Computed values

## non-crystalline Si3N4 with 4.3 surface NH2 and 4.3 surface NH per square nanometer, Hf(NO3)4 adsorbed on a full inhibitor layer of acetic acid (bound by AcOH + NH2* → C2H3O2* + NH3; 4.3 per nm²), less one molecule per cell,, 1.16 nm² cell
transition-state theory on rev-vdW-DF2//r2SCAN+rVV10 results
remark: not checked against measurements; one patch of a glass that a learned potential made; the slab has a lower form; with estimated vibrations
Arrhenius activation energy of molecular desorption at 250 °C: 1.04 eV
log10 of the rate coefficient for molecular desorption in s⁻¹ at 150 °C: 8.0
log10 of the rate coefficient for molecular desorption in s⁻¹ at 250 °C: 10.4
log10 of the rate coefficient for molecular desorption in s⁻¹ at 350 °C: 12.0

## amorphous SiO2 with 4.1 OH/nm², (benzene)(1,3-cyclohexadiene)ruthenium adsorbed on a full inhibitor layer of bis(dimethylamino)dimethylsilane (bound by SiMe2(NMe2)2 + H* → SiC4H12N* + C2H7N; 2.1 per nm²), 1.45 nm² cell
transition-state theory on optB88-vdW//r2SCAN+rVV10 results
remark: not checked against measurements; one patch of a glass that a learned potential made; the slab has a lower form; with estimated vibrations
Arrhenius activation energy of molecular desorption at 250 °C: 0.92 eV
log10 of the rate coefficient for molecular desorption in s⁻¹ at 150 °C: 7.0
log10 of the rate coefficient for molecular desorption in s⁻¹ at 250 °C: 9.1
log10 of the rate coefficient for molecular desorption in s⁻¹ at 350 °C: 10.5

## amorphous Al2O3 with 7.2 OH/nm², Mo(CO)6 adsorbed on a full inhibitor layer of acetylacetone (enol) (bound by Hacac + OH* → C5H7O2* + H2O; 3.6 per nm²), less one molecule per cell,, 1.11 nm² cell
transition-state theory on HSE06-D3(BJ)//r2SCAN+rVV10 results
remark: not checked against measurements; one patch of a glass that a learned potential made; the slab has a lower form; with estimated vibrations
Arrhenius activation energy of molecular desorption at 250 °C: 0.42 eV
log10 of the rate coefficient for molecular desorption in s⁻¹ at 150 °C: 11.4
log10 of the rate coefficient for molecular desorption in s⁻¹ at 250 °C: 12.4
log10 of the rate coefficient for molecular desorption in s⁻¹ at 350 °C: 13.0

## amorphous HfO2 with 6.7 OH/nm², tetrakis(tert-butoxo)hafnium adsorbed on a full inhibitor layer of butanethiol (bound by BuSH + OH* → C4H9S* + H2O; 3.3 per nm²), less one molecule per cell,, 1.19 nm² cell
transition-state theory on HSE06-D3(BJ)//r2SCAN+rVV10 results
remark: not checked against measurements; crowded by its periodic images; one patch of a glass that a learned potential made; with estimated vibrations
Arrhenius activation energy of molecular desorption at 250 °C: 0.96 eV
log10 of the rate coefficient for molecular desorption in s⁻¹ at 150 °C: 9.3
log10 of the rate coefficient for molecular desorption in s⁻¹ at 250 °C: 11.6
log10 of the rate coefficient for molecular desorption in s⁻¹ at 350 °C: 13.0